First-principles data

B2GP-PLYP-D3(BJ)//ωB97X-D3(BJ) predicts that the electron-attachment-induced fragmentation of vapor-phase HfHF2 into HfHF⁻ and neutral F (remark: not checked against measurements) has a thermochemical threshold at 0 K of 6.42 eV. ωB97M-V//ωB97X-D3(BJ) gives Mg(NCO)⁺ formation from gas-phase MgCl(NCO) (e⁻ + MgCl(NCO) → Mg(NCO)⁺ + Cl + 2e⁻) (remark: not checked against measurements) a thermochemical threshold at 0 K of 12.51 eV. B2GP-PLYP-D3(BJ)//ωB97X-D3(BJ) gives the gas-phase dissociative electron attachment e⁻ + WOCl4(NHMe2) → WOCl3(NHMe2) + Cl⁻ (remark: not checked against measurements) a thermochemical threshold at 0 K of -1.04 eV. B2GP-PLYP-D3(BJ)//ωB97X-D3(BJ) gives the gas-phase dissociative ionization e⁻ + SnMe3(O2CH) → SnMe2(O2CH)⁺ + CH3 + 2 e⁻ (remark: not checked against measurements) a thermochemical threshold at 0 K of 9.07 eV. ωB97M-V//ωB97X-D3(BJ) predicts that the dissociation of an isolated SnClI2 molecule into SnI2 and Cl⁻ upon capture of a free electron (remark: not checked against measurements) has a thermochemical threshold at 0 K of -1.45 eV. ωB97M-V//ωB97X-D3(BJ) gives the gas-phase electron-impact dissociative ionization VO + e⁻ → V⁺ + O + 2e⁻ (remark: not checked against measurements; unsure, as CCSD(T) disagrees) a thermochemical threshold at 0 K of 12.68 eV. PBE0-D3(BJ)//ωB97X-D3(BJ) predicts that dissociative electron ionisation of an isolated WO2(NH2)2 molecule into WO2(NH2)⁺, neutral NH2 and 2 outgoing electrons (remark: not checked against measurements) has a thermochemical threshold at 0 K of 12.91 eV. B2GP-PLYP-D3(BJ)//ωB97X-D3(BJ) predicts that the gas-phase dissociative ionization e⁻ + SeO2F2 → SeO2F⁺ (rearranged) + F + 2 e⁻ (remark: not checked against measurements) has a thermochemical threshold at 0 K of 14.16 eV. CCSD(T)//ωB97X-D3(BJ) predicts that the electron-attachment-induced fragmentation of vapor-phase AlCl(OH)2 into Al(OH)2⁻ and neutral Cl (remark: not checked against measurements) has a thermochemical threshold at 0 K of 3.65 eV. B2GP-PLYP-D3(BJ)//ωB97X-D3(BJ) gives the gas-phase ion-pair formation e⁻ + HfF4(PH3) → HfF3(PH3)⁺ + F⁻ + e⁻ (remark: not checked against measurements) a thermochemical threshold at 0 K of 9.65 eV. r2SCAN-D4//ωB97X-D3(BJ) gives dissociative ionization of gaseous CoOF2 into CoOF + F⁺ + 2 e⁻ by electron impact (remark: not checked against measurements) a thermochemical threshold at 0 K of 20.85 eV. r2SCAN-D4//ωB97X-D3(BJ) predicts that the gas-phase dissociative electron attachment e⁻ + GeCl2(NHMe2) → GeCl(NHMe2) + Cl⁻ (remark: not checked against measurements) has a thermochemical threshold at 0 K of 0.61 eV. PBE0-D3(BJ)//ωB97X-D3(BJ) gives the gas-phase dissociative electron attachment e⁻ + MoMe(CO)2 → Mo(CO)2⁻ + CH3 (remark: not checked against measurements) a thermochemical threshold at 0 K of 1.25 eV. PBE0-D3(BJ)//ωB97X-D3(BJ) gives the gas-phase dissociative ionization e⁻ + ReO(NMe2) → Re(NMe2) + O⁺ + 2 e⁻ (remark: not checked against measurements) a thermochemical threshold at 0 K of 20.71 eV. PBE0-D3(BJ)//ωB97X-D3(BJ) predicts that SiOBr⁺ formation from gas-phase SiOBr2 (e⁻ + SiOBr2 → SiOBr⁺ + Br + 2e⁻) (remark: not checked against measurements) has a thermochemical threshold at 0 K of 12.70 eV. ωB97M-V//ωB97X-D3(BJ) gives the gas-phase dissociative electron attachment e⁻ + GeHCl2 → GeHCl⁻ + Cl (remark: not checked against measurements) a thermochemical threshold at 0 K of 1.29 eV. r2SCAN-D4//ωB97X-D3(BJ) predicts that the gas-phase dissociative electron attachment e⁻ + Ru(allyl)2(cod) → Ru(allyl)2⁻ + cod (cod: 1,5-cyclooctadiene) (remark: not checked against measurements) has a thermochemical threshold at 0 K of 1.27 eV. ωB97M-V//ωB97X-D3(BJ) gives the gas-phase ion-pair formation e⁻ + TaMeCl3 → TaCl3⁺ + CH3⁻ + e⁻ (remark: not checked against measurements) a thermochemical threshold at 0 K of 10.43 eV. PBE0-D3(BJ)//ωB97X-D3(BJ) gives the gas-phase ion-pair dissociation e⁻ + BH(AsH3) → B(AsH3)⁺ + H⁻ + e⁻ (remark: not checked against measurements; a ground state's spin is unsure; a species has a lower, rearranged form; the neutral has a lower form) a thermochemical threshold at 0 K of 10.05 eV. B2GP-PLYP-D3(BJ)//ωB97X-D3(BJ) predicts that the gas-phase dissociative ionization e⁻ + SbOBr3 → SbOBr2 + Br⁺ + 2 e⁻ (remark: not checked against measurements) has a thermochemical threshold at 0 K of 14.00 eV. CCSD(T)//ωB97X-D3(BJ) gives the gas-phase dissociative electron attachment e⁻ + CFCl2 → CFCl⁻ + Cl (remark: not checked against measurements) a thermochemical threshold at 0 K of 1.43 eV. r2SCAN-D4//ωB97X-D3(BJ) gives the electron-attachment-induced fragmentation of vapor-phase ZrFCl3 into ZrFCl2⁻ and neutral Cl (remark: not checked against measurements; a ground state's spin is unsure) a thermochemical threshold at 0 K of 3.94 eV. ωB97M-V//ωB97X-D3(BJ) predicts that the gas-phase ion-pair formation e⁻ + Ti(SiMe3)Cl3 → TiCl3⁻ + SiMe3⁺ + e⁻ (remark: not checked against measurements) has a thermochemical threshold at 0 K of 5.76 eV. B2GP-PLYP-D3(BJ)//ωB97X-D3(BJ) gives the gas-phase dissociative ionization e⁻ + Si(OMe)3(OiPr) → Si(OMe)2(OiPr) + OCH3⁺ (rearranged) + 2 e⁻ (remark: not checked against measurements) a thermochemical threshold at 0 K of 12.49 eV.